Relaxed structures from a DFT study of interstitial F at the Si core of the Lomer edge dislocation in SiC (F-43m)

They can include metastable forms and reference structures, such as a clean host or a free molecule. Learned potentials proposed many of the starting structures, and made any amorphous part.

The defect in the dipole's cell (C280FSi280, charge +1), relaxed in r2SCAN:
561
Lattice="15.3561 -15.482 -1.5404 15.3562 15.482 1.5401 0 0 12.3218" pbc="T T T"
Si 15.298 -13.82 0.002
C 16.952 -12.72 0.004
C 13.907 -12.648 0.003
Si 15.745 -9.395 0.003
Si 18.826 -9.442 0.003
Si 12.736 -9.317 0.003
Si 9.729 -9.206 0.003
C 20.432 -8.357 0.002
C 14.275 -8.261 0.002
C 17.313 -8.304 0.002
C 8.188 -8.19 0.003
C 11.269 -8.203 0.003
Si 6.644 -5.166 0.003
Si 9.731 -5.166 0.003
Si 12.745 -5.075 0.003
Si 15.742 -4.993 0.002
Si 18.828 -4.952 0.002
Si 21.969 -4.883 0.002
Si 25.119 -4.883 0.002
C 8.188 -4.178 0.004
C 5.174 -4.057 0.003
C 11.201 -4.057 0.003
C 14.174 -3.909 0.002
C 17.224 -3.863 0.002
C 20.345 -3.794 0.002
C 26.743 -3.794 0.002
C 23.544 -3.696 0.002
Si 6.72 -1.1 0.005
Si 9.656 -1.102 0.004
Si 4.065 -0.681 0.003
Si 12.311 -0.681 0.002
Si 1.081 -0.585 0.002
Si 15.294 -0.586 0.002
Si 18.374 -0.517 0.002
Si 28.714 -0.517 0.002
Si 21.557 -0.365 0.002
Si 25.531 -0.365 0.002
F 8.188 -0.224 0.01
C 15.057 -14.906 1.543
Si 14.069 -11.561 1.543
Si 17.116 -11.628 1.544
C 18.755 -10.56 1.543
C 15.66 -10.486 1.543
C 12.674 -10.37 1.543
Si 8.188 -7.182 1.543
Si 11.274 -7.186 1.544
Si 14.29 -7.196 1.543
Si 17.328 -7.194 1.543
Si 20.437 -7.207 1.542
Si 23.544 -7.212 1.542
C 6.641 -6.171 1.544
C 9.735 -6.171 1.544
C 12.779 -6.116 1.544
C 15.791 -6.083 1.543
C 18.871 -6.078 1.542
C 21.99 -6.04 1.542
Si 8.188 -3.172 1.525
Si 14.065 -2.831 1.546
Si 17.112 -2.763 1.543
Si 20.264 -2.669 1.542
Si 26.823 -2.669 1.542
Si 23.544 -2.54 1.542
C 6.765 -2.041 1.538
C 9.61 -2.042 1.538
C 3.906 -1.766 1.546
C 12.469 -1.766 1.546
C 15.482 -1.674 1.543
C 18.571 -1.613 1.542
C 28.517 -1.613 1.542
C 21.777 -1.481 1.542
C 25.311 -1.481 1.542
Si 6.181 1.431 1.549
Si 10.195 1.431 1.549
Si 3.018 1.599 1.545
Si 13.358 1.599 1.544
Si 16.434 1.662 1.542
Si 19.447 1.759 1.542
Si 27.641 1.759 1.542
Si 22.256 2.087 1.542
Si 24.832 2.087 1.542
C 8.188 2.405 1.537
C 4.756 2.66 1.543
C 11.619 2.66 1.543
C 14.779 2.762 1.544
C 17.825 2.834 1.543
C 20.704 3.052 1.543
C 26.383 3.052 1.543
C 23.544 3.324 1.542
Si 6.621 5.942 1.542
Si 9.754 5.942 1.542
Si 12.906 6.04 1.543
Si 15.986 6.087 1.543
Si 18.995 6.165 1.543
Si 22.003 6.276 1.543
C 8.188 7.104 1.542
C 11.299 7.125 1.542
C 14.419 7.177 1.543
C 17.456 7.221 1.543
C 20.462 7.279 1.543
Si 18.987 10.407 1.543
Si 12.903 10.53 1.542
Si 15.989 10.489 1.543
C 14.508 11.619 1.542
C 17.557 11.573 1.543
Si 5.225 -3.029 1.552
Si 11.15 -3.029 1.551
Si 15.307 -13.819 3.083
C 16.963 -12.724 3.083
C 13.912 -12.65 3.083
Si 15.746 -9.395 3.083
Si 18.826 -9.442 3.083
Si 12.736 -9.317 3.083
Si 9.728 -9.205 3.083
C 20.433 -8.357 3.082
C 14.275 -8.262 3.083
C 17.314 -8.305 3.083
C 8.188 -8.19 3.084
C 11.269 -8.203 3.084
Si 6.65 -5.156 3.082
Si 9.725 -5.157 3.082
Si 12.743 -5.073 3.085
Si 15.741 -4.992 3.084
Si 18.827 -4.952 3.083
Si 21.969 -4.883 3.082
Si 25.119 -4.883 3.083
C 8.188 -4.157 3.073
C 5.175 -4.056 3.087
C 11.2 -4.056 3.087
C 14.173 -3.909 3.085
C 17.222 -3.863 3.083
C 20.344 -3.794 3.083
C 26.743 -3.794 3.083
C 23.544 -3.696 3.082
Si 7.033 -1.03 3.097
Si 9.342 -1.031 3.096
Si 4.157 -0.68 3.088
Si 12.218 -0.68 3.088
Si 1.11 -0.585 3.084
Si 15.266 -0.585 3.083
Si 18.365 -0.517 3.082
Si 28.723 -0.517 3.083
Si 21.555 -0.365 3.082
Si 25.533 -0.365 3.082
C 5.883 0.372 3.086
C 10.492 0.372 3.086
C 2.786 0.514 3.083
C 13.589 0.514 3.083
C 16.674 0.577 3.083
C 19.767 0.674 3.083
C 27.321 0.674 3.083
C 22.726 1.07 3.083
C 24.362 1.07 3.083
Si 8.188 3.572 3.079
Si 4.9 3.766 3.085
Si 11.476 3.765 3.085
Si 14.616 3.854 3.084
Si 17.663 3.921 3.083
Si 20.611 4.102 3.083
Si 26.477 4.102 3.083
Si 23.544 4.289 3.083
C 6.595 4.777 3.081
C 9.781 4.777 3.081
C 12.977 4.922 3.083
C 16.072 4.996 3.083
C 19.057 5.112 3.083
C 22.015 5.273 3.083
C 25.073 5.273 3.083
Si 11.294 8.275 3.083
Si 14.403 8.288 3.083
Si 17.441 8.286 3.083
Si 20.457 8.297 3.084
C 9.742 9.442 3.082
C 12.861 9.404 3.083
C 15.94 9.399 3.083
C 18.952 9.366 3.084
Si 14.62 12.719 3.083
Si 17.666 12.651 3.086
C 16.249 13.809 3.083
C 15.061 -14.905 4.623
Si 14.07 -11.562 4.623
Si 17.119 -11.63 4.623
C 18.758 -10.562 4.623
C 15.662 -10.488 4.623
C 12.675 -10.37 4.623
Si 8.188 -7.179 4.623
Si 11.272 -7.182 4.623
Si 14.289 -7.195 4.623
Si 17.328 -7.194 4.623
Si 20.437 -7.207 4.623
Si 23.544 -7.212 4.623
C 6.643 -6.167 4.622
C 9.732 -6.167 4.622
C 12.778 -6.115 4.624
C 15.791 -6.083 4.624
C 18.87 -6.078 4.623
C 21.99 -6.04 4.623
Si 8.188 -3.169 4.625
Si 5.244 -3.013 4.628
Si 11.131 -3.013 4.628
Si 14.051 -2.824 4.624
Si 17.105 -2.761 4.623
Si 20.262 -2.669 4.623
Si 26.826 -2.669 4.623
Si 23.544 -2.54 4.623
C 6.769 -2.046 4.625
C 9.606 -2.046 4.624
C 3.922 -1.759 4.625
C 12.453 -1.759 4.625
C 15.472 -1.671 4.623
C 18.565 -1.613 4.623
C 28.522 -1.613 4.623
C 21.775 -1.481 4.623
C 25.313 -1.481 4.623
Si 6.229 1.44 4.626
Si 10.146 1.44 4.626
Si 3.039 1.599 4.624
Si 13.336 1.599 4.624
Si 16.425 1.663 4.623
Si 19.443 1.759 4.623
Si 27.645 1.759 4.623
Si 22.256 2.086 4.623
Si 24.832 2.086 4.623
C 8.188 2.404 4.622
C 4.775 2.655 4.622
C 11.601 2.654 4.622
C 14.768 2.758 4.623
C 17.82 2.832 4.623
C 20.703 3.051 4.623
C 26.385 3.051 4.623
C 23.544 3.324 4.623
Si 6.622 5.942 4.622
Si 9.753 5.942 4.622
Si 12.905 6.04 4.624
Si 15.986 6.087 4.624
Si 18.995 6.165 4.624
Si 22.003 6.277 4.623
C 8.188 7.105 4.622
C 11.299 7.125 4.623
C 14.418 7.177 4.623
C 17.456 7.22 4.624
C 20.462 7.279 4.624
Si 18.989 10.409 4.625
Si 12.904 10.53 4.623
Si 15.991 10.49 4.624
C 14.509 11.619 4.624
C 17.559 11.573 4.626
Si 15.307 -13.819 6.163
C 16.963 -12.724 6.163
C 13.912 -12.65 6.163
Si 15.746 -9.395 6.163
Si 18.826 -9.442 6.162
Si 12.735 -9.316 6.163
Si 9.728 -9.204 6.163
C 20.433 -8.357 6.163
C 14.275 -8.261 6.163
C 17.313 -8.305 6.163
C 8.188 -8.188 6.164
C 11.268 -8.2 6.163
Si 6.649 -5.157 6.164
Si 9.726 -5.157 6.164
Si 12.739 -5.07 6.164
Si 15.738 -4.99 6.163
Si 18.826 -4.951 6.163
Si 21.968 -4.883 6.163
Si 25.119 -4.883 6.163
C 8.188 -4.169 6.165
C 5.176 -4.055 6.165
C 11.199 -4.056 6.164
C 14.169 -3.907 6.163
C 17.22 -3.862 6.163
C 20.343 -3.793 6.163
C 26.745 -3.793 6.163
C 23.544 -3.696 6.163
Si 7.036 -1.033 6.165
Si 9.339 -1.034 6.165
Si 4.168 -0.675 6.164
Si 12.207 -0.675 6.163
Si 1.116 -0.583 6.163
Si 15.259 -0.583 6.163
Si 18.362 -0.516 6.163
Si 28.726 -0.516 6.163
Si 21.554 -0.365 6.163
Si 25.534 -0.365 6.163
C 5.892 0.378 6.163
C 10.483 0.377 6.163
C 2.792 0.515 6.163
C 13.583 0.515 6.163
C 16.67 0.577 6.163
C 19.765 0.674 6.163
C 27.323 0.674 6.163
C 22.726 1.07 6.163
C 24.362 1.069 6.163
Si 8.188 3.576 6.163
Si 4.904 3.762 6.163
Si 11.472 3.762 6.163
Si 14.613 3.852 6.163
Si 17.661 3.92 6.163
Si 20.611 4.102 6.163
Si 26.477 4.102 6.163
Si 23.544 4.288 6.163
C 6.596 4.778 6.163
C 9.78 4.778 6.163
C 12.974 4.92 6.163
C 16.07 4.994 6.163
C 19.057 5.112 6.164
C 22.015 5.273 6.164
C 25.073 5.273 6.164
Si 11.294 8.275 6.163
Si 14.404 8.288 6.163
Si 17.443 8.287 6.164
Si 20.46 8.3 6.163
C 9.742 9.442 6.163
C 12.861 9.404 6.163
C 15.941 9.399 6.164
C 18.953 9.367 6.164
Si 14.626 12.721 6.163
Si 17.68 12.658 6.165
C 16.259 13.811 6.164
C 15.057 -14.906 7.703
Si 14.069 -11.561 7.703
Si 17.116 -11.628 7.702
C 18.755 -10.56 7.702
C 15.659 -10.486 7.702
C 12.674 -10.37 7.703
Si 8.188 -7.179 7.704
Si 11.272 -7.183 7.704
Si 14.289 -7.195 7.703
Si 17.328 -7.194 7.702
Si 20.437 -7.207 7.703
Si 23.544 -7.212 7.703
C 6.643 -6.167 7.706
C 9.732 -6.167 7.706
C 12.778 -6.115 7.703
C 15.79 -6.083 7.702
C 18.87 -6.078 7.703
C 21.99 -6.04 7.703
Si 8.188 -3.168 7.705
Si 5.245 -3.013 7.701
Si 11.131 -3.013 7.701
Si 14.051 -2.824 7.702
Si 17.105 -2.761 7.703
Si 20.262 -2.669 7.703
Si 26.826 -2.669 7.703
Si 23.544 -2.54 7.703
C 6.769 -2.045 7.706
C 9.607 -2.046 7.705
C 3.922 -1.759 7.703
C 12.453 -1.76 7.702
C 15.472 -1.671 7.703
C 18.565 -1.613 7.703
C 28.522 -1.613 7.703
C 21.775 -1.481 7.703
C 25.313 -1.481 7.703
Si 6.229 1.44 7.701
Si 10.146 1.44 7.701
Si 3.039 1.599 7.703
Si 13.336 1.599 7.703
Si 16.425 1.663 7.703
Si 19.443 1.759 7.703
Si 27.645 1.759 7.703
Si 22.256 2.086 7.703
Si 24.832 2.086 7.703
C 8.188 2.404 7.704
C 4.775 2.655 7.704
C 11.601 2.654 7.704
C 14.768 2.758 7.703
C 17.82 2.832 7.703
C 20.703 3.051 7.703
C 26.385 3.051 7.703
C 23.544 3.324 7.703
Si 6.622 5.942 7.703
Si 9.753 5.942 7.703
Si 12.905 6.04 7.703
Si 15.986 6.087 7.703
Si 18.996 6.166 7.703
Si 22.003 6.278 7.703
C 8.188 7.104 7.704
C 11.299 7.125 7.703
C 14.418 7.177 7.703
C 17.457 7.221 7.703
C 20.464 7.282 7.704
Si 18.993 10.412 7.704
Si 12.906 10.531 7.703
Si 15.994 10.491 7.703
C 14.511 11.62 7.703
C 17.562 11.575 7.704
Si 15.297 -13.82 9.243
C 16.952 -12.72 9.242
C 13.907 -12.648 9.243
Si 15.745 -9.395 9.243
Si 18.826 -9.442 9.243
Si 12.736 -9.317 9.243
Si 9.728 -9.206 9.243
C 20.432 -8.357 9.243
C 14.275 -8.262 9.243
C 17.313 -8.305 9.243
C 8.188 -8.19 9.244
C 11.269 -8.203 9.243
Si 6.65 -5.156 9.246
Si 9.725 -5.157 9.246
Si 12.742 -5.073 9.243
Si 15.741 -4.992 9.242
Si 18.827 -4.952 9.243
Si 21.969 -4.883 9.243
Si 25.119 -4.883 9.243
C 5.176 -4.055 9.242
C 11.199 -4.056 9.242
C 14.172 -3.909 9.241
C 17.222 -3.863 9.242
C 20.344 -3.794 9.243
C 26.744 -3.794 9.243
C 23.544 -3.696 9.243
Si 7.034 -1.029 9.234
Si 9.342 -1.029 9.234
Si 4.157 -0.68 9.239
Si 12.218 -0.68 9.239
Si 1.11 -0.585 9.243
Si 15.266 -0.585 9.243
Si 18.365 -0.517 9.243
Si 28.723 -0.517 9.243
Si 21.555 -0.365 9.243
Si 25.533 -0.365 9.243
C 5.882 0.373 9.241
C 10.493 0.373 9.241
C 2.786 0.514 9.244
C 13.589 0.514 9.244
C 16.674 0.576 9.243
C 19.767 0.674 9.243
C 27.321 0.674 9.243
C 22.726 1.07 9.243
C 24.362 1.07 9.243
Si 8.188 3.572 9.246
Si 4.9 3.765 9.241
Si 11.476 3.765 9.241
Si 14.616 3.854 9.242
Si 17.663 3.921 9.243
Si 20.611 4.102 9.243
Si 26.476 4.102 9.243
Si 23.544 4.288 9.243
C 6.594 4.777 9.245
C 9.781 4.777 9.245
C 12.977 4.922 9.243
C 16.072 4.996 9.243
C 19.058 5.112 9.243
C 22.015 5.273 9.243
C 25.073 5.273 9.243
Si 11.295 8.275 9.243
Si 14.404 8.288 9.243
Si 17.443 8.287 9.244
Si 20.46 8.3 9.245
C 9.742 9.442 9.243
C 12.862 9.404 9.243
C 15.941 9.399 9.243
C 18.954 9.367 9.244
Si 14.626 12.721 9.243
Si 17.68 12.659 9.242
C 16.259 13.811 9.243
C 8.188 -4.156 9.256
C 15.036 -14.905 10.784
Si 14.068 -11.561 10.784
Si 17.114 -11.628 10.784
C 18.753 -10.56 10.784
C 15.658 -10.486 10.784
C 12.674 -10.37 10.784
Si 8.188 -7.182 10.784
Si 11.274 -7.186 10.783
Si 14.29 -7.196 10.783
Si 17.328 -7.194 10.783
Si 20.437 -7.207 10.783
Si 23.544 -7.212 10.783
C 6.641 -6.171 10.784
C 9.735 -6.172 10.784
C 12.779 -6.116 10.783
C 15.791 -6.083 10.783
C 18.871 -6.078 10.783
C 21.99 -6.04 10.783
Si 8.188 -3.171 10.805
Si 5.226 -3.027 10.778
Si 11.15 -3.028 10.777
Si 14.065 -2.831 10.78
Si 17.112 -2.763 10.783
Si 20.264 -2.669 10.783
Si 26.823 -2.669 10.783
Si 23.544 -2.54 10.783
C 6.766 -2.04 10.793
C 9.61 -2.04 10.792
C 3.907 -1.765 10.781
C 12.469 -1.766 10.781
C 15.482 -1.674 10.783
C 18.571 -1.614 10.783
C 28.517 -1.614 10.783
C 21.777 -1.481 10.783
C 25.311 -1.482 10.783
Si 6.181 1.431 10.778
Si 10.195 1.431 10.778
Si 3.018 1.599 10.782
Si 13.358 1.599 10.782
Si 16.434 1.662 10.783
Si 19.447 1.759 10.783
Si 27.641 1.759 10.784
Si 22.256 2.087 10.784
Si 24.832 2.087 10.784
C 8.188 2.405 10.789
C 4.756 2.66 10.783
C 11.619 2.66 10.783
C 14.779 2.762 10.782
C 17.825 2.834 10.783
C 20.704 3.052 10.783
C 26.383 3.052 10.783
C 23.544 3.324 10.784
Si 6.621 5.942 10.784
Si 9.754 5.942 10.784
Si 12.906 6.04 10.783
Si 15.986 6.087 10.783
Si 18.996 6.165 10.783
Si 22.003 6.276 10.784
C 8.188 7.104 10.784
C 11.3 7.125 10.783
C 14.419 7.177 10.783
C 17.457 7.22 10.783
C 20.463 7.279 10.784
Si 18.99 10.41 10.783
Si 12.904 10.53 10.783
Si 15.991 10.49 10.782
C 14.509 11.619 10.783
C 17.559 11.573 10.782
C 5.746 0.372 12.324
C 10.63 0.371 12.324
C 2.727 0.521 12.324
C 13.649 0.52 12.324
C 16.695 0.577 12.324
C 19.774 0.674 12.324
C 27.313 0.674 12.324
C 22.727 1.07 12.324
C 24.361 1.07 12.324
Si 8.188 3.574 12.324
Si 4.897 3.766 12.324
Si 11.478 3.766 12.324
Si 14.618 3.854 12.324
Si 17.664 3.92 12.324
Si 20.612 4.102 12.324
Si 26.476 4.102 12.324
Si 23.544 4.289 12.324
C 6.593 4.777 12.324
C 9.783 4.777 12.324
C 12.978 4.922 12.324
C 16.073 4.996 12.324
C 19.058 5.112 12.324
C 22.015 5.273 12.324
C 25.073 5.273 12.324
Si 11.294 8.275 12.324
Si 14.403 8.288 12.324
Si 17.442 8.286 12.324
Si 20.458 8.296 12.324
C 9.742 9.442 12.324
C 12.861 9.404 12.324
C 15.94 9.399 12.324
C 18.953 9.367 12.324
Si 14.62 12.719 12.323
Si 17.666 12.651 12.321
C 16.249 13.809 12.324
